Computed values

monoclinic YIrO<sub>5</sub> (C2/c, no. 15) / r²SCAN / intraband plasma frequency: 1.41 eV / r.m.s. Fermi speed: 1.57 ×10⁵ m/s / resistivity–mean free path product (ρλ): 41.6 ×10⁻¹⁶ Ω m² / minimum unscreened plasma frequency: 1.17 eV / highest plasma frequency ω<sub>p</sub> in any direction: 1.63 eV / ρ × λ (best axis): 35.2 ×10⁻¹⁶ Ω m²
rhombohedral Ca<sub>2</sub>Ni<sub>5</sub>Zn<sub>12</sub> (R-3m, no. 166) / r²SCAN / intraband plasma frequency: 3.91 eV / r.m.s. Fermi speed: 4.34 ×10⁵ m/s / resistivity–mean free path product (ρλ): 15.0 ×10⁻¹⁶ Ω m² / minimum unscreened plasma frequency: 3.36 eV / highest plasma frequency ω<sub>p</sub> in any direction: 4.83 eV / ρ × λ (best axis): 10.4 ×10⁻¹⁶ Ω m²